Formula	Case	Functional	Remark	Result
clean (0001) surface of titanium	surface Ti atom (bonded to 9 Ti, and to N of the adsorbate; level with the adsorbate-free surface's top heavy atom; one of 2 alike) beside the adsorbed product of the step NH3 → NH2* + H* (NH3 dissociates at a bond to H), coverage 0.84 × 10¹⁴ cm⁻²	r²SCAN on r²SCAN+rVV10 geometries	the product may have lower forms	initial-state Bader charge of Ti (no core hole) 0.05 e; Ti Bader charge (core-hole state, incl. hole charge) -0.51 e
clean (101) face of TiO₂ in the anatase structure	surface Ti atom (bonded to 5 O, and to Cl of the adsorbate; 0.8 Å below the adsorbate-free surface's top heavy atom; one of 3 alike) beside intact adsorbed HfCl4, coverage 0.86 × 10¹⁴ cm⁻²	r²SCAN on r²SCAN+rVV10 geometries	less sure, as electrons probably drifted into a level that the hole pulls down	Ti Bader charge (core-hole state, incl. hole charge) 2.05 e